Compound & Space group & Case & Functional & Result \\
\hline
hexagonal Al1 B8 Nb2 Ta1 & No. 191 & sulfur on the boron site (site 2 of 2), 1/32 substitution & HSE03 & density of states within about 0.4 eV of the Fermi level 0.254 states/eV per atom \\
BaSrSi & F-43m & neutral Si vacancy, 24-atom cell, from the pure elements & PBEsol & formation energy 1.2 eV \\